Calculated properties

Compound	Space group	Theory	Heat of formation [eV per atom]
orthorhombic Rb2Zn3SiAs4	C222	r2SCAN+rVV10	-0.45
orthorhombic Y2Ni3In5	Cmc2_1	r2SCAN meta-GGA	-0.44